First-principles data

orthorhombic CsTmCdTe3 (Cmcm)
functional: r2SCAN+rVV10
ΔE_f: -1.27 eV per atom

Ru3Rh13 (Amm2)
functional: r2SCAN meta-GGA
ΔE_f: 0.01 eV per atom

rhombohedral In2BiTe (R-3m)
functional: r2SCAN meta-GGA
ΔE_f: -0.19 eV per atom

orthorhombic K2AuBi (Cmcm)
functional: r2SCAN+rVV10
ΔE_f: -0.49 eV per atom